First-principles data

Task: estimate the PBEsol result for ZrTi5 (No. 65).
Answer: N(E) within ~0.2 eV of E_F 1.757 states/eV per atom, direction-averaged Drude plasma frequency 3.520 eV and orientationally averaged ρλ figure of merit 10.24 10⁻¹⁶ Ω m²